We ran HSE06 hybrid DFT on Si on Ti's site in a stack of amorphous Al2O3 between TiN(001) electrodes with 5.2 more O per nm² (1.0 Å from the electrode's outer plane at interface 1, at a site bonded to 5 N + 1 O, 8.6×10¹³ per cm²) (remark: one site in one model; the defect moves or rebonds away from this site) and found that its qB(Si), the net Bader charge is 3.19 e.